First-principles data

tetragonal (P42/nmc) HfO2 with La on 12.5% of the cation sites and compensating vacancies on 3.12% of the O sites, with the dopants clustered on neighbouring sites, variable-cell relaxation to zero stress, Hf$_{28}$La$_4$O$_{62}$ supercell by PBEsol (remark: not checked against measurements; the tetragonal cell is distorted, and is tetragonal only on average) -> mean optical dielectric constant 5.06
monoclinic (P21/c) HfO2 with Ce on 3.12% of the cation sites, stress-free, one quasi-random Hf31CeO64 cell by PBEsol (remark: not checked against measurements) -> mean optical dielectric constant 5.03
N-substituted t-phase ZrO$_2$ (space group P42/nmc), 3.12% of anion sites N, 1.56% of O sites vacant for charge compensation, clamping: polar-phase (111) plane at +2% biaxial strain, orientation: lowest in energy for this phase, cell: Zr$_{32}$O$_{61}$N$_2$ by LDA (remark: not checked against measurements; the tetragonal cell is distorted, and is tetragonal only on average) -> mean optical dielectric constant 5.62
Pca2₁ Hf$_{0.5}$Zr$_{0.5}$O$_2$ with 12.5% Dy on cation sites, compensated by vacancies on 3.12% of O sites, fully relaxed, single Hf$_{14}$Zr$_{14}$Dy$_4$O$_{62}$ SQS by r2SCAN (remark: not checked against measurements) -> mean optical dielectric constant 4.72
P42/nmc tetragonal ZrO$_2$, Sr on 3.12% of cation sites, compensating O vacancies on 1.56% of O sites, film constrained in plane to the (001) net of the polar phase, biaxially strained by -2%, own lowest-energy orientation, alloy modeled by one Zr$_{31}$SrO$_{63}$ SQS by PBEsol (remark: not checked against measurements) -> mean optical dielectric constant 5.51
monoclinic HfO$_2$, space group P21/c, doped with beryllium (3.12% of cation sites) and containing 1.56% compensating oxygen vacancies, fully relaxed, single Hf$_{31}$BeO$_{63}$ SQS by r²SCAN+rVV10 (remark: not checked against measurements) -> mean optical dielectric constant 4.51
P42/nmc tetragonal Hf$_{0.5}$Zr$_{0.5}$O$_2$, In on 18.8% of cation sites, compensating O vacancies on 4.69% of O sites, fully relaxed, single Hf$_{13}$Zr$_{13}$In$_6$O$_{61}$ SQS by r2SCAN (remark: not checked against measurements; the tetragonal cell is distorted, and is tetragonal only on average; nearer to cubic than to tetragonal) -> mean optical dielectric constant 4.79
tetragonal (P42/nmc) ZrO$_2$ co-doped with La on 3.12% and Y on 3.12% of the cation sites, with compensating vacancies on 1.56% of the O sites, fully relaxed, single Zr$_{30}$LaYO$_{63}$ SQS by r2SCAN (remark: not checked against measurements) -> mean optical dielectric constant 5.01
polar orthorhombic (Pca21) ZrO$_2$ with Sc on 6.25% of the cation sites and F on 3.12% of the anion sites, fully relaxed, single Zr$_{30}$Sc$_2$O$_{62}$F$_2$ SQS by r²SCAN+rVV10 (remark: not checked against measurements) -> mean optical dielectric constant 4.97
monoclinic (P21/c) Hf$_{0.5}$Zr$_{0.5}$O$_2$ with La on 6.25% and Ge on 3.12% of cation sites and compensating vacancies on 1.56% of O sites, fully relaxed, single Zr$_{15}$Hf$_{14}$La$_2$GeO$_{63}$ SQS by r²SCAN+rVV10 (remark: not checked against measurements) -> mean optical dielectric constant 4.70
P42/nmc tetragonal Hf$_{0.5}$Zr$_{0.5}$O$_2$, Ga on 6.25% of cation sites, compensating O vacancies on 1.56% of O sites, film constrained in plane to the (001) net of the polar phase, biaxially strained by -1%, own lowest-energy orientation, alloy modeled by one Hf$_{15}$Zr$_{15}$Ga$_2$O$_{63}$ SQS by r2SCAN (remark: not checked against measurements; the tetragonal cell is distorted, and is tetragonal only on average) -> mean optical dielectric constant 4.82
polar o-phase of Hf$_{0.5}$Zr$_{0.5}$O$_2$ (space group Pca2_1) doped with V at 12.5% of cation sites and charge-balanced by vacancies on 3.12% of cation sites, fully relaxed, single Zr$_{14}$Hf$_{13}$V$_4$O$_{64}$ SQS by r2SCAN (remark: not checked against measurements; the polar phase is strongly distorted) -> mean optical dielectric constant 5.07